DFT results

Formula	Symmetry	Theory	Bulk modulus B [GPa]
SrAuSi (strontium gold silicide)	P6_3/mmc, #194	PET-OMat-S (machine-learned potential)	61